Calculated properties

According to G0W0@ωB97X-D3(BJ)//ωB97X-D3(BJ), gaseous Co(EtCp) (name: (ethylcyclopentadienyl)cobalt) (remark: not checked against measurements) has an EB of occupied level 13 (numbered from the HOMO, degenerate levels grouped) of 12.9 eV, an EB of occupied level 14 (numbered from the HOMO, degenerate levels grouped) of 13.3 eV, an EB of occupied level 15 (numbered from the HOMO, degenerate levels grouped) of 13.3 eV, an EB of occupied level 16 (numbered from the HOMO, degenerate levels grouped) of 14.4 eV, an EB of occupied level 17 (numbered from the HOMO, degenerate levels grouped) of 15.2 eV and an EB of occupied level 18 (numbered from the HOMO, degenerate levels grouped) of 16.4 eV. At the G0W0@ωB97X-D3(BJ)//ωB97X-D3(BJ) level, gaseous IMe (name: 1,3-dimethylimidazol-2-ylidene) shows an EB of occupied level 13 (numbered from the HOMO, degenerate levels grouped) of 18.7 eV and an EB of occupied level 14 (numbered from the HOMO, degenerate levels grouped) of 19.5 eV.